Computed values

molybdenum in Im$\bar{3}$m by WC -> density of states within about 0.2 eV of the Fermi level 0.623 states/eV per atom, mean Fermi velocity 7.968 10⁵ m/s
Sc$_4$InAl$_3$N$_8$ in C2/m, uniaxially strained by +1% along [100] by HSE06 -> theoretical smallest direct gap 2.658 eV
magnesium iodide in R$\bar{3}$m, (0001) plane strained biaxially by -1.6% by vdW-DF -> energy relative to the unstrained cell 3.479 meV/atom, mean in-plane stress, positive in tension -0.964 GPa
face-centered cubic platinum by LDA+SOC -> density of states within about 0.2 eV of the Fermi level 1.625 states/eV per atom, mean Fermi velocity 3.931 10⁵ m/s
MgZnSi$_2$O$_6$ in Cm, same cell size and shape as MgZnGe$_2$O$_6$ by PBEsol -> mean electron effective mass 0.36 electron masses
K$_2$PbSiTe$_4$ in C2/m, (001) plane strained biaxially by -0.75% by MACE-MPA-0 (machine-learned potential) -> volume 33.7 Å³ per atom
Cd$_3$Ga$_5$ in Pmm2 by LDA (VWN) -> density of states within about 0.2 eV of the Fermi level 0.361 states/eV per atom
Pb$_2$CdSn$_3$Te$_6$ in P4/mmm, uniaxially strained by -1% along [110] by HSE06 -> theoretical band gap 0.00 eV